First-principles data

Task: estimate the PBEsol result for MgS2 in #205.
Answer: calculated Eg 2.34 eV

Q: What does r2SCAN+D3(BJ) give for As6S2Te7 in #12 (on the lattice of Sb6S2Te7)?
A: The mean NN distance is 2.620 angstrom and the mean first-shell distance at the As site is 2.927 angstrom.

Task: estimate the DD-r2SCANH result for C16H8N2 in #2 (at 1 GPa).
Answer: calculated smallest direct gap 2.846 eV

Task: estimate the r2SCAN+SOC result for CsCN in Pmmn.
Answer: E_form -0.41 eV per atom
As measured, CsCN (Pm-3m) has a formation enthalpy of -27 kcal/mol (298 K).

Q: What does HSE06 give for K6H2ClF3 in #8?
A: The calculated Eg is 4.59 eV.

Task: estimate the PET-OMat-S (machine-learned potential) result for Hf2NiCu3AlGa in #156.
Answer: volume per atom 15.0 Å^3/atom

Q: What does HSE06 give for CsRbAg2Br6 in #123 (P4/mmm order with 33% unlike pairs) (remark: doubtful: it includes the strain energy of another functional's geometry)?
A: The energy relative to the I-4m2 ordering is 0.376 meV atom⁻¹.

Task: estimate the GAM result for TiCoNiZn in #216.
Answer: E_form -0.23 eV per atom

Task: estimate the rev-vdW-DF2 result for NbWS3Se in R3m.
Answer: E_form -0.98 eV per atom

Q: What does LDA give for PtAgCuAl in Pmmm (-0.8% biaxial strain in the (001) plane)?
A: The volume per atom is 13.8 Å^3/atom.

Q: What does optB88-vdW give for Mn2CrGeS6 in #146?
A: The density of states within about 0.2 eV of the Fermi energy is 0.469 states/eV per atom, the spin polarization around the Fermi energy is -91.23 % and the largest atomic spin magnetic moment is 2.567 μ_B.

Q: What does LDA give for GaB2NP2 in #156?
A: The volume per atom is 11.6 Å^3/atom.

Task: estimate the HSE06 result for BaCa2Sn4 in Immm.
Answer: bulk modulus B0 36 GPa

Task: estimate the PBEsol result for Pb2Al2O5 in #71.
Answer: E_form -1.81 eV per atom

Q: What does PBEsol give for Ni2TaAl in #123?
A: The volume per atom is 12.8 Å^3/atom.

Q: What does r2SCAN give for YCo2Ge2 in I4/mmm?
A: The volume per atom is 15.5 Å^3/atom.